Computed values

According to LAK on r2SCAN geometries, an O atom (bonded to 1 In, 1 Ga and 1 Zn at 1.80 to 2.07 Å) in amorphous InGaZnO4 of low density (4.75 g/cm³) (defect-free, quenched sample 1) (remark: such values missed their lab check; a learned potential made the glass) has a ¹⁷O quadrupolar coupling constant C_Q of 4.66 MHz.

At the LAK on r2SCAN geometries level, an O atom (bonded to 3 In; 3.03 Å from the defect) at an O vacancy holding two H (charge +2; as one H on metal and a hydroxyl; the missing O was bonded to 3 In; nearest metals In at 1.8 Å, In at 2.5 Å, In at 2.7 Å, Zn at 3.3 Å and In at 3.5 Å) in amorphous mixed oxide of indium, gallium and zinc in the atomic proportions 3:1:1 (remark: such values missed their lab check; a learned potential made the glass) shows a ¹⁷O quadrupolar coupling constant C_Q of 4.42 MHz.